DFT results

BaLa2NiO5 [P-42_1m] was studied in r²SCAN+U, where its weighted surface energy of the Wulff shape equals 0.40 J m⁻², its fraction of the Wulff shape covered by the predominant {hkl} family equals 69 %, its Wulff shape flatness equals 4.19, its elongation of the Wulff shape equals 1, its sphericity (Wulff construction) equals 0.64 and its formation energy ΔEf for a 5 nm crystallite equals -2.898 eV atom⁻¹.
Within DFT-r2SCAN, Y16HfN19 [P4mm] is found to have a weighted surface energy of the Wulff shape of 0.52 J m⁻², a fraction of the Wulff shape covered by the predominant {hkl} family of 66 %, a Wulff shape flatness of 3.97, an elongation of the Wulff shape of 1, a sphericity (Wulff construction) of 0.64 and a formation energy ΔEf for a 5 nm crystallite of -1.729 eV atom⁻¹.
Sr2(SO4)2·H2O [P3_121] was studied in DFT-r2SCAN (remark: with most of the surface rearranged), where its weighted surface energy of the Wulff shape equals 0.39 J m⁻², its fraction of the Wulff shape covered by the predominant {hkl} family equals 78 %, its Wulff shape flatness equals 1, its elongation of the Wulff shape equals 2.06, its sphericity (Wulff construction) equals 0.82 and its formation energy ΔEf for a 5 nm crystallite equals -2.085 eV atom⁻¹.
Within DFT-r2SCAN, CaFe3B2 [P6/mmm] is found to have a weighted surface energy of the Wulff shape of 2.05 J m⁻², a fraction of the Wulff shape covered by the predominant {hkl} family of 23 %, a Wulff shape flatness of 1.06, an elongation of the Wulff shape of 1, a sphericity (Wulff construction) of 0.98 and a formation energy ΔEf for a 5 nm crystallite of 0.054 eV atom⁻¹.
Within r²SCAN+rVV10, KLiY2Ge2S6 [P2_1/m] is found to have a weighted surface energy of the Wulff shape of 0.38 J m⁻², a fraction of the Wulff shape covered by the predominant {hkl} family of 30 %, a Wulff shape flatness of 1.12, an elongation of the Wulff shape of 2.07, a sphericity (Wulff construction) of 0.83 and a formation energy ΔEf for a 5 nm crystallite of -1.408 eV atom⁻¹.
Within DFT-r2SCAN, La2NiSi [P21/m] is found to have a weighted surface energy of the Wulff shape of 0.91 J m⁻², a fraction of the Wulff shape covered by the predominant {hkl} family of 20 %, a Wulff shape flatness of 1.01, an elongation of the Wulff shape of 1.3, a sphericity (Wulff construction) of 0.93 and a formation energy ΔEf for a 5 nm crystallite of -0.406 eV atom⁻¹.
Zr3CTe [Cmcm] was studied in DFT-r2SCAN, where its weighted surface energy of the Wulff shape equals 1.31 J m⁻², its fraction of the Wulff shape covered by the predominant {hkl} family equals 32 %, its Wulff shape flatness equals 1.5, its elongation of the Wulff shape equals 1.27, its sphericity (Wulff construction) equals 0.89 and its formation energy ΔEf for a 5 nm crystallite equals -0.691 eV atom⁻¹.
Sc3Hf4Ge6Te [Pmmn] was studied in r²SCAN+rVV10, where its weighted surface energy of the Wulff shape equals 0.57 J m⁻², its fraction of the Wulff shape covered by the predominant {hkl} family equals 68 %, its Wulff shape flatness equals 4.32, its elongation of the Wulff shape equals 1.03, its sphericity (Wulff construction) equals 0.64 and its formation energy ΔEf for a 5 nm crystallite equals -0.723 eV atom⁻¹.
Within DFT-r2SCAN, K2Ti5N7 [R-3m] (remark: with most of the surface rearranged) is found to have a weighted surface energy of the Wulff shape of 0.88 J m⁻², a fraction of the Wulff shape covered by the predominant {hkl} family of 64 %, a Wulff shape flatness of 1.58, an elongation of the Wulff shape of 1, a sphericity (Wulff construction) of 0.82 and a formation energy ΔEf for a 5 nm crystallite of -1.388 eV atom⁻¹.
Within DFT-r2SCAN, NaTa11B4Bi2 [I-4m2] is found to have a weighted surface energy of the Wulff shape of 0.72 J m⁻², a fraction of the Wulff shape covered by the predominant {hkl} family of 76 %, a Wulff shape flatness of 5.96, an elongation of the Wulff shape of 1 and a formation energy ΔEf for a 5 nm crystallite of -0.228 eV atom⁻¹.
Rb3AsSe3 [P2_13] was studied in r²SCAN+rVV10, where its weighted surface energy of the Wulff shape equals 0.28 J m⁻², its Wulff shape flatness equals 1, its elongation of the Wulff shape equals 1, its sphericity (Wulff construction) equals 0.96 and its formation energy ΔEf for a 5 nm crystallite equals -0.988 eV atom⁻¹.
CaThGeTe [P4/mmm] (face: (0 0 1)) was studied in r²SCAN+rVV10, where its weighted surface energy of the Wulff shape equals 0.71 J m⁻², its fraction of the Wulff shape covered by the predominant {hkl} family equals 64 %, its Wulff shape flatness equals 1.11, its elongation of the Wulff shape equals 1, its sphericity (Wulff construction) equals 0.80 and its formation energy ΔEf for a 5 nm crystallite equals -1.053 eV atom⁻¹.
Dy2Ti2O7 [Fd-3m] was studied in DFT-r2SCAN, where its weighted surface energy of the Wulff shape equals 1.24 J m⁻², its Wulff shape flatness equals 1, its elongation of the Wulff shape equals 1, its sphericity (Wulff construction) equals 0.93 and its formation energy ΔEf for a 5 nm crystallite equals -3.549 eV atom⁻¹.
Within r²SCAN+rVV10, Cs2InBTe5 [P-1] is found to have a weighted surface energy of the Wulff shape of 0.20 J m⁻², a fraction of the Wulff shape covered by the predominant {hkl} family of 22 %, a Wulff shape flatness of 1.14, an elongation of the Wulff shape of 1.96, a sphericity (Wulff construction) of 0.86 and a formation energy ΔEf for a 5 nm crystallite of -0.527 eV atom⁻¹.
Within DFT-r2SCAN, calcium nitride (Ca3N2) [C2/m] is found to have a weighted surface energy of the Wulff shape of 0.81 J m⁻², a fraction of the Wulff shape covered by the predominant {hkl} family of 24 %, a Wulff shape flatness of 1.17, an elongation of the Wulff shape of 1.24, a sphericity (Wulff construction) of 0.91 and a formation energy ΔEf for a 5 nm crystallite of -0.771 eV atom⁻¹.
Within DFT-r2SCAN, RbFe12Co14Ga4 [P4/mmm] is found to have a weighted surface energy of the Wulff shape of 0.67 J m⁻², a fraction of the Wulff shape covered by the predominant {hkl} family of 77 %, a Wulff shape flatness of 6.23, an elongation of the Wulff shape of 1, a sphericity (Wulff construction) of 0.55 and a formation energy ΔEf for a 5 nm crystallite of -0.046 eV atom⁻¹.